DFT results

Crystal; Theory; Remark; Adatom binding energy relative to the free atom (negative = bound) [eV]
Ga adatom on Cu(110); r²SCAN+rVV10; this method missed its lab check on metal adatoms; -3.654